First-principles data

silver indium sulfide (AgInS2) [R-3m, rhombohedral] / r²SCAN / dE_g/dT due to thermal expansion at 300 K: 0.21 meV/K / lattice expansion contribution to the zero-point renormalization of the band gap: 12 meV / implicit (lattice dilation) shift of Eg at 300 K from its static-lattice value: 58 meV
spinel CdSc2Se4 / r2SCAN+rVV10 / mean Cd on-site force constant: 89 N/m / mean Sc on-site force constant: 116 N/m / mean Se on-site force constant: 111 N/m
CuMgVO4 [Cmcm, orthorhombic], n-type carriers / HSE06 + spin-orbit coupling (remark: The electrons are so heavy that they may hop rather than move in bands, which the calculation assumes) / max. power factor/τ (T = 300 K): 12 ×10¹⁰ W/(m K² s) / max. power factor/τ (T = 600 K): 21 ×10¹⁰ W/(m K² s) / max. power factor/τ (T = 900 K): 24 ×10¹⁰ W/(m K² s)
SrNiP2O7 [P2_1/c, monoclinic] / r2SCAN+U / mean Sr on-site force constant: 108 N/m / mean Ni on-site force constant: 195 N/m / mean P on-site force constant: 1022 N/m / mean O on-site force constant: 360 N/m